Simulation summary

Ag1 Al1 Mg1 Se3 (Cc, monoclinic) was studied in HSE06, where its E_rel (reference: Cm ordering, 71% unlike pairs) equals -9.007 meV atom⁻¹.
Within PBEsol, AgHgInTe3 (Cc) is found to have an E_rel (reference: Cm ordering, 71% unlike pairs) of -1.194 meV atom⁻¹.